DFT results

Within r2SCAN, the recoil ejection of Cl from the surface of pristine Cu(111) after an uptake of 18.2 Cl atoms nm⁻² (kick along the outward normal to the Cl atom, which has 2 Cl-Cu bonds to the surface and is outermost, 0.66 nm² cell at 0 K) is found to have a mean length of its Cl-Cu bonds to the surface before the kick of 2.20 angstrom, a Bader partial charge on the recoil chlorine atom before it is kicked of -0.50 e and a mean Bader charge on the bonded Cu neighbors before the kick of 0.67 e.